Calculated properties

Within vdW-DF-cx, K3Cu2AgC6 (space group C2/m) (remark: doubtful: it includes the strain energy of another functional's geometry) is found to have a formation energy of 0.35 eV per atom. Within LDA, K$_3$Cu$_3$As$_2$ (space group R$\bar{3}$m, No. 166) is found to have a formation energy of -0.30 eV per atom. Within WC, SrTaNO2 (space group P4mm) is found to have a formation energy of -2.44 eV per atom. Within PET-OMAD-S (machine-learned potential), MgWPd$_6$ (space group P4/mmm, No. 123) is found to have a formation energy of -0.34 eV per atom. Ni$_2$PtCo (space group P4/mmm, No. 123) was studied in SOGGA, where its formation energy equals -0.05 eV per atom. Within BEEF-vdW, TaSiGe (space group P3$_2$12, No. 153) is found to have a formation energy of -0.28 eV per atom. sodium zinc arsenate (space group I$\bar{4}$, No. 82) was studied in SCAN (remark: doubtful: it includes the strain energy of another functional's geometry), where its formation energy equals -1.72 eV per atom. Within optB88-vdW, CsSrInI$_6$ (space group P312, No. 149) (remark: doubtful: it relaxed to a cell whose proportions differ from the given one's by over 8%) is found to have a formation energy of -1.47 eV per atom. Within PBEsol, Sc$_2$InYN$_4$ (space group Cmmm, No. 65) is found to have a formation energy of -1.38 eV per atom. Within HSE06, CsTlLi$_2$Sn$_2$S$_4$ (space group Cm, No. 8) (remark: doubtful: it relaxed to a cell whose proportions differ from the given one's by over 8%) is found to have a formation energy of -0.86 eV per atom. Within RPA@r2SCAN, Al$_4$Sn (space group I4/m, No. 87) is found to have a formation energy of 0.11 eV per atom. Within LDA, GeSn$_6$C (space group P3m1, No. 156) is found to have a formation energy of 0.51 eV per atom. Within optB88-vdW, Zn$_2$OSe (space group I$\bar{4}$2d, No. 122) (remark: doubtful: it includes the strain energy of another functional's geometry) is found to have a formation energy of -1.09 eV per atom. Within r2SCAN+D3(BJ), SrGe2 (space group I41/amd) (remark: doubtful: it includes the strain energy of another functional's geometry) is found to have a formation energy of -0.56 eV per atom. HfNb$_2$Mn (space group Immm, No. 71) was studied in RPA@r2SCAN, where its formation energy equals -0.05 eV per atom. BiSb$_3$S$_4$TeSe (space group Cm, No. 8) was studied in r2SCAN+D3(BJ), where its formation energy equals -0.33 eV per atom. CsBrI$_2$ (space group R$\bar{3}$m, No. 166) was studied in PBEsol, where its formation energy equals -1.02 eV per atom. ZrTaTi$_2$ (space group Fm$\bar{3}$m, No. 225) was studied in r2SCAN, where its formation energy equals 0.15 eV per atom. Within HSE06, TiWMo₂Si₈ (space group P4/mmm) is found to have a formation energy of -0.47 eV per atom. Mo$_6$Mn$_4$CoPd (space group I4/mmm, No. 139) was studied in r2SCAN, where its formation energy equals 0.32 eV per atom. Within PBEsol, CaSrSb$_2$As$_2$ (space group Pm, No. 6) is found to have a formation energy of -0.73 eV per atom. Within MS2, VCo3Ga2 (space group P4/mmm) (remark: doubtful: it includes the strain energy of another functional's geometry) is found to have a formation energy of -0.29 eV per atom. Cs$_2$Na$_2$HfSe$_3$S (space group P1, No. 1) was studied in rev-vdW-DF2 (remark: doubtful: it includes the strain energy of another functional's geometry), where its formation energy equals -1.32 eV per atom. SrMg$_2$Pb$_2$ (space group I4/mmm, No. 139) was studied in PET-MAD-S 1.6 (machine-learned potential), where its formation energy equals -0.29 eV per atom. WRu$_2$Ir (space group Cmcm, No. 63) was studied in LDA (remark: doubtful: it includes the strain energy of another functional's geometry), where its formation energy equals -0.24 eV per atom. CaIrAu (space group Imma, No. 74) was studied in HSE06 (remark: doubtful: it includes the strain energy of another functional's geometry), where its formation energy equals -0.44 eV per atom. Within PBEsol, Cd$_6$Zn$_2$SSe$_7$ (space group P3m1, No. 156) is found to have a formation energy of -0.58 eV per atom. TiWV$_2$Ge$_2$ (space group P4mm, No. 99) was studied in PET-MAD-S 1.6 (machine-learned potential), where its formation energy equals -0.36 eV per atom. Within vdW-DF-cx, Rh2CuV (space group Fm-3m) (remark: doubtful: it includes the strain energy of another functional's geometry) is found to have a formation energy of -0.28 eV per atom. Within r2SCAN, GaAl$_3$N$_3$P (space group Amm2, No. 38) is found to have a formation energy of -0.97 eV per atom. Ge3Sn (space group P3m1) was studied in HSE06 (remark: doubtful: it includes the strain energy of another functional's geometry), where its formation energy equals 0.10 eV per atom. CaMgGa3 (space group I-4m2) was studied in r2SCAN, where its formation energy equals -0.44 eV per atom.